Within rSCAN, TiPdSi2 (Pmn21) (remark: doubtful: it includes the strain energy of another functional's geometry) is found to have an enthalpy of formation of -0.5 eV atom⁻¹.